Computed values

| formula | system | functional | remark | core-level W 4f7/2 binding energy (from the Fermi level, calibrated to one measured line) [eV] | core-level W 4f7/2 binding-energy shift (relative to the substrate's own line) [eV] | initial-state part of the W 4f7/2 shift (relative to the substrate's own line) [eV] | final-state (screening) part of the W 4f7/2 shift (relative to the substrate's own line) [eV] |
|---|---|---|---|---|---|---|---|
| clean W(110) | surface W atom (bonded to H and 10 W; level with the adsorbate-free surface's top heavy atom; one of 2 alike) beside the adsorbed product of the step aniline → NHPh* + H* (aniline dissociates at a bond to H), adsorbed at an areal density of 0.88/nm² | r2SCAN ΔSCF on r2SCAN+rVV10 geometries | its lab check passed, but had no case like this; the product may have lower forms | 31.19 | -0.20 | -0.06 | -0.14 |